DFT results

| compound | space group | system | theory | ⁶⁹Ga nuclear quadrupole coupling eQV_zz/h [MHz] | site spin magnetisation (Voronoi-cell integration) [electrons] |
|---|---|---|---|---|---|
| wurtzite GaN | P63mc | Fe on Ga's site next to interstitial N, charge 0, spin 2, about Cs symmetry, nucleus: Ga with 4 N at 1.93 to 1.96 Å, 3.18 Å from the atom with the most spin, mean of 2 alike | PBEsol on HSE06 geometries | -4.19 | 0.009 |